Within r2SCAN meta-GGA, NiRh₅Pt₄ (P4/mmm) is found to have a 3d orbital population per Ni atom (occupied states) of 8.7, a band center ε_3d − EF of occupied Ni states of -2.12 eV, a 4d orbital population per Rh atom (occupied states) of 8.2, a band center ε_4d − EF of occupied Rh states of -2.84 eV, a 5d orbital population per Pt atom (occupied states) of 8.9 and a band center ε_5d − EF of occupied Pt states of -3.85 eV.